Computed values

- PbGa4O8 [C2/m], (001) surface: r2SCAN surface energy 1.03 J/m2
- monoclinic Fe5B2 [C2/c, #15], (110)-oriented surface: r2SCAN+rVV10 surface energy 3.01 J/m2
- cubic Ga8SbAs7 [F-43m, #216], (111)-oriented surface: r2SCAN (remark: may be polar) surface energy 0.96 J/m2
- orthorhombic Al2Mg5Sr [Immm, #71], (010)-oriented surface: r2SCAN surface energy 0.73 J/m2
- monoclinic SnZnSbAs [Cc, #9], (010)-oriented surface: r2SCAN+rVV10 surface energy 0.70 J/m2
- TlIn5S7 [P21/m], (10-2) surface: r2SCAN+rVV10 surface energy 0.41 J/m2
- paraelectric NbLiO3 [R-3c, #167], (01-15)-oriented surface: r2SCAN (remark: perhaps lowered by a distortion) surface energy 0.91 J/m2
- triclinic TiHf7O16 [P1, #1], (01-1)-oriented surface: r2SCAN (remark: may be polar) surface energy 1.46 J/m2
- NiGa5 [I4/mcm], (001) surface, no spin: r2SCAN surface energy 0.91 J/m2
- thorianite (ThO2), (111)-oriented surface: r2SCAN+rVV10 surface energy 1.18 J/m2
- orthorhombic Sc3SiS2 [Immm, #71], (103)-oriented surface: PBEsol surface energy 0.78 J/m2
- rhombohedral CdMgO2 [R-3m, #166], (10-14)-oriented surface: r2SCAN surface energy 0.84 J/m2
- orthorhombic CuFe2Ge2 [Pmma, #51], (013)-oriented surface: r2SCAN surface energy 1.52 J/m2
- orthorhombic Al4ThSi2 [Cmmm, #65], (151)-oriented surface: r2SCAN surface energy 0.98 J/m2
- monoclinic Au11Mn3 [C2/m, #12], (100)-oriented surface: r2SCAN surface energy 1.22 J/m2
- monoclinic MnAg2SiSe4 [Pc, #7], (101)-oriented surface: r2SCAN surface energy 0.37 J/m2
- orthorhombic AlTb2 [Pnma, #62], (102)-oriented surface: r2SCAN surface energy 1.27 J/m2
- PrPt8P2 [C2/m], (20-1) surface: r2SCAN surface energy 1.33 J/m2
- trigonal AlTbSi2 [P-3m1, #164], (10-13)-oriented surface: r2SCAN surface energy 0.90 J/m2
- orthorhombic Fe2ScSi2 [Pbcm, #57], (011)-oriented surface: r2SCAN surface energy 1.89 J/m2
- orthorhombic Ga3Mg3Li [Cmcm, #63], (111)-oriented surface: r2SCAN surface energy 0.72 J/m2
- cubic In5Y3O12 [Ia-3d, #230], (100)-oriented surface: r2SCAN (remark: may be polar) surface energy 1.36 J/m2
- orthorhombic Ge4TeSe3 [Pmn21, #31], (010)-oriented surface: r2SCAN+rVV10 surface energy 0.35 J/m2
- MnCo2Ga3 [P4/mmm], (103) surface: r2SCAN surface energy 1.35 J/m2